{"compound": "LuIn3", "space_group": "Pm-3m", "method": "DFT-PBEsol", "remark": "doubtful", "mean Fermi speed [10⁵ m/s]": 7.280}
{"compound": "CuInSn", "space_group": "I4mm", "method": "DFT (LDA)", "remark": "doubtful", "mean Fermi speed [10⁵ m/s]": 10.01}
{"compound": "RuCo₂Cu", "space_group": "Cm", "system": "ε_biax = -1.5% in the (100) plane", "method": "DFT-PBE", "mean Fermi speed [10⁵ m/s]": 2.611, "spin polarisation near the Fermi level [%]": -33.29, "largest local magnetic moment (spin contribution) [μB]": 1.755, "energy relative to the unstrained structure [meV per atom]": 8.959}
{"compound": "hcp nickel", "method": "DFT (LDA)", "remark": "doubtful", "mean Fermi speed [10⁵ m/s]": 2.073}
{"compound": "NiAl₂", "space_group": "P3̄m1", "system": "uniaxially strained by -2.4% along [0001]", "method": "DFT-r2SCAN", "remark": "doubtful", "mean Fermi speed [10⁵ m/s]": 6.299}
{"compound": "Ti₂Cd", "space_group": "I4/mmm", "method": "DFT-PBE", "remark": "doubtful", "mean Fermi speed [10⁵ m/s]": 2.361}
{"compound": "MnFeTe₂", "space_group": "P3̄m1", "system": "uniaxially strained by +1% along [0001]", "method": "DFT (LDA)", "mean Fermi speed [10⁵ m/s]": 2.947, "largest local magnetic moment (spin contribution) [μB]": 3.422}
{"compound": "Cu₃Sn", "space_group": "P6̄m2", "system": "constrained to the Au₃Sn lattice", "method": "DFT (LDA)", "remark": "doubtful", "mean Fermi speed [10⁵ m/s]": 9.571}
{"compound": "SnGe", "space_group": "C2/m", "system": "+4.5% biaxial strain in the (010) plane", "method": "DFT-PBEsol", "remark": "doubtful", "mean Fermi speed [10⁵ m/s]": 9.355}
{"compound": "Sn₂NTe", "space_group": "Pmm2", "method": "DFT (LDA)", "remark": "doubtful", "mean Fermi speed [10⁵ m/s]": 6.916}
{"compound": "hcp cobalt metal", "space_group": "P6₃/mmc", "method": "DFT-PBE", "remark": "doubtful", "mean Fermi speed [10⁵ m/s]": 3.340}
{"compound": "tungsten silicide", "space_group": "Fm3̄m", "method": "DFT-PBE", "remark": "doubtful", "mean Fermi speed [10⁵ m/s]": 4.806}